bare Rh(111), reaction Me* → CH2* + H* (ligand's decomposition on a metal; following CH4 → Me* + H), 0.99 nm² cell by transition-state theory on rev-vdW-DF2//r2SCAN+rVV10 (remark: its electronic state is in doubt; r2SCAN+rVV10's magnetism here may be an artefact) → log k (base 10, s⁻¹) relative to the beginning of the reaction pathway, T = 100 °C 8.7, log k (base 10, s⁻¹) relative to the beginning of the reaction pathway, T = 200 °C 9.6, log k (base 10, s⁻¹) relative to the beginning of the reaction pathway, T = 300 °C 10.2, log k (base 10, s⁻¹) relative to the beginning of the reaction pathway, T = 400 °C 10.6
surface-fluorinated wurtzite ZnO(10-10), θ(F) = 11.9 nm⁻², ligand transfer F* + CH3COCl → Cl* + CH3COF, which hands Cl to a top Zn atom (originally bonded to 4 F and 1 O), A = 1.34 nm² per surface cell by transition-state theory on HSE06-D3(BJ)//r2SCAN+rVV10 (remark: r2SCAN+rVV10 missed its lab check on barriers; a higher saddle may lie on the way; other bonds change too; the barrier may be largely the molecule's release from another site; the surface is metastable, as it has a lower form) → log10 k (k in s⁻¹) at 150 °C, starting from the adsorbed state 5.5, log10 k (k in s⁻¹) at 250 °C, starting from the adsorbed state 6.8, log10 k (k in s⁻¹) at 350 °C, starting from the adsorbed state 7.7
α-cristobalite SiO2(101) at 4.9 NH2/nm², etch step (*O)SiF3 + HF(g) + HF(g) → *OH + HF(g) + SiF4(g) (HF breaking the last Si-O back bond, with a second HF as the proton's relay; once the site has reacted with 2 HF), 1.63 nm² slab model by transition-state theory on RPBE//r2SCAN+rVV10 (remark: r2SCAN+rVV10 missed its lab check on barriers; a higher saddle may lie on the way; a lower path may exist; a proton is already shared or passed in the adsorbed state; other bonds change too; the surface is metastable, as it has a lower form) → log₁₀ of the surface reaction rate constant k (s⁻¹) from the adsorbed state at 25 °C -18.1, log₁₀ of the surface reaction rate constant k (s⁻¹) from the adsorbed state at 250 °C -4.7, log₁₀ of the surface reaction rate constant k (s⁻¹) from the adsorbed state at 600 °C 2.5
otherwise clean Si(001)-2×1, with one Ge atom just under the site, reaction SiH3* → SiH2* + H* (decomposition of an adsorbed fragment; the group's H moves to a surface Si atom that is three or more bonds from its site) at the two atoms of one dimer (Si-SiH3 and Si-H), 2.36 nm² cell by transition-state theory on RPBE//r2SCAN+rVV10 (remark: r2SCAN+rVV10 missed its lab check on barriers; a bare dimer is flat rather than buckled in some state; a spin crossing wasn't calculated; a structure isn't fully relaxed) → log10 of the rate constant in s⁻¹ at 400 °C 4.5, log10 of the rate constant in s⁻¹ at 600 °C 6.4, log10 of the rate constant in s⁻¹ at 800 °C 7.5, log10 of the rate constant in s⁻¹ at 1000 °C 8.4
fluorinated alpha-Al2O3(0001), 15.3 F/nm², ligand transfer F* + In(CH3)3 → CH3* + InF(CH3)2, which hands CH3 to a top Al atom (originally bonded to 3 O and 3 F), A = 1.37 nm² per surface cell by transition-state theory on ωB97M-V//r2SCAN+rVV10 (remark: r2SCAN+rVV10 missed its lab check on barriers; the products lie above the transition state) → log10 k (k in s⁻¹) at 150 °C, starting from the adsorbed state -3.8, log10 k (k in s⁻¹) at 250 °C, starting from the adsorbed state -0.7, log10 k (k in s⁻¹) at 350 °C, starting from the adsorbed state 1.4
hydroxylated bixbyite In2O3(111) (3.4 bridging OH nm⁻²), reaction O-InCl2* + H2O → O-InCl(OH)* + HCl (co-reactant's ligand exchange; following O-H* + InCl3 → O-InCl2* + HCl; the grafted In is bonded to one O and one OH of the surface), lateral cell area of 1.78 nm² by transition-state theory on rev-vdW-DF2//r2SCAN+rVV10 (remark: r2SCAN+rVV10 missed its lab check on barriers; a higher saddle may lie on the way; the products lie above the transition state; the saddle may be that of another motion) → log10 k (s⁻¹) for barrier crossing from the adsorbed state, 400 °C 3.6
rutile TiO2(110), clean surface, reaction ZnEt2 → ZnEt* + Et* (dissociative adsorption), lateral cell area of 1.15 nm² by transition-state theory on r2SCAN+rVV10 (remark: this method missed its lab check on barriers; sensitive to the slab's thickness) → log10 k (s⁻¹) for barrier crossing from the adsorbed state, 100 °C 8.9, log10 k (s⁻¹) for barrier crossing from the adsorbed state, 200 °C 9.7, log10 k (s⁻¹) for barrier crossing from the adsorbed state, 300 °C 10.2, log10 k (s⁻¹) for barrier crossing from the adsorbed state, 400 °C 10.5
(0001)-oriented beta-Si3N4 with surface concentrations of 6.0 OH/nm2 and 6.0 NH/nm2, reaction O-H* + WF6 → O-WF5* + HF (first ligand exchange), lateral cell size 1.50 nm² by transition-state theory on r2SCAN+rVV10 (remark: this method missed its lab check on barriers; a lower path may exist; other bonds change too) → log10 k for the surface reaction of the adsorbed reactant (k in s⁻¹, 100 °C) -1.1, log10 k for the surface reaction of the adsorbed reactant (k in s⁻¹, 200 °C) 1.9, log10 k for the surface reaction of the adsorbed reactant (k in s⁻¹, 300 °C) 3.8, log10 k for the surface reaction of the adsorbed reactant (k in s⁻¹, 400 °C) 5.2